Calculated properties

Within HSE06+rVV10 on r2SCAN+rVV10 geometries, single Fe atom on suspended 1H-MoS₂ monolayer with a 21.8° 5-7 tilt grain boundary having S-S bonds (remark: not checked against measurements; a trap on the path costs more to leave; leaving the opening costs more; this method shows no barrier at that structure) is found to have a barrier to pass through the sheet from where it lands of -0.04 eV.

single Pd atom on free-standing monolayer 1H-WSe₂ with a V_WSe3 vacancy complex (one W and three neighbouring Se, cut from the upper face) was studied in HSE06+rVV10 on r2SCAN+rVV10 geometries (remark: not checked against measurements; leaving the opening costs more), where its barrier to pass through the sheet from where it lands (from above) equals 0.37 eV, its barrier to pass through the sheet from where it lands (from below) equals 0.04 eV and its barrier to pass through the sheet from its deepest site equals 0.48 eV.